DFT results

Se2 Te5 Zn7 in Cm, Sb substituting for Te (Sb_Te) (site 1 of 5), 1 in 15 by HSE06 hybrid DFT => theoretical largest energy gap near the Fermi level 1.217 eV, theoretical energy gap between occupied and unoccupied states 0.000 eV
Ag1 Pt4 (101̄1) surface in R3̄m, 7.2 Å film by HSE06 hybrid DFT => N(E) within ~0.2 eV of EF 0.760 states/eV per atom